SiH$_{3}$SiH$_{2}$(ads) on Ir(211) at a preadsorbed hfac coverage of 1.6 nm⁻², 1.82 nm² cell, hfac: hexafluoroacetylacetonate; optB88-vdW//rev-vdW-DF2 (remark: the same calculation in rev-vdW-DF2 missed its lab check on clean surfaces; a bond is so stretched that an adsorbate may be little more than its pieces); E$_{form}$ using SiH$_{4}$ gas and H$_{2}$ gas as references -2.13 eV